RbCrP2Se4S3 (No. 5) by r²SCAN+rVV10 -> electron effective mass for density of states calculations 6.1 mₑ, effective conduction band density of states (300 K) 3.8e+20 cm⁻³, energy separation to the next conduction band of the same spin 0.03 eV, hole effective mass m_h* 5.9 mₑ, m*_DOS,h 6.1 mₑ, effective density of states at the valence band edge at 300 K 3.8e+20 cm⁻³